First-principles data

PbCl2, sheet by HSE06 -> theoretical band gap 4.07 eV
TiW₃Fe₈ (P3m1) by r²SCAN -> theoretical band gap 0.00 eV
ZnCdS₂ (P4̄m2) by HSE06@PBE -> theoretical band gap 2.33 eV
elemental silicon (Si), (001) slab, 5.4-Å-thick slab passivated with hydrogen by HSE06@PBE -> theoretical band gap 2.72 eV; vs lab value: bulk Si (cubic, Fd-3m): band gap = 1.12 eV (298 K)